[rev-vdW-DF2] a 2-atom Co cluster on Si(111), with one H on each top Si atom, lowest form found, including any reaction with the surface (remark: the same calculation in r2SCAN+rVV10 missed its lab check; an atom lies within the surface; includes the cost of raising sunken adatoms to the surface; it reacts with the surface, and a lower structure may well be missing): average adatom–adatom binding energy per atom of the cluster, isolated-adatom reference (positive = attractive) = 0.03 eV
[r2SCAN+rVV10] 3-atom Cu cluster on TiN(111) capped by 1 ML NH occupying the N sites of the following layer, most stable structure located, not reacted with the substrate (remark: this method missed its lab check; an idealized termination): average adatom–adatom binding energy per atom of the cluster, isolated-adatom reference (positive = attractive) = 0.34 eV, adatom detachment energy (one atom, final state an isolated adatom) = 0.93 eV, formation energy per atom with respect to bulk metal = 1.71 eV, per-atom atomization energy of the supported cluster, to free atoms and the bare surface = 2.42 eV
[HSE06+D3(BJ)//r2SCAN+rVV10] 6-atom Cu cluster on α-SiO₂(101) (cristobalite) with a surface F density of 4.9 nm⁻², most stable structure located, not reacted with the substrate (remark: the same calculation in r2SCAN+rVV10 missed its lab check): average adatom–adatom binding energy per atom of the cluster, isolated-adatom reference (positive = attractive) = 1.59 eV, per-atom atomization energy of the supported cluster, to free atoms and the bare surface = 1.81 eV, E_frag (4 + 2 atoms, fragments adsorbed) = 2.28 eV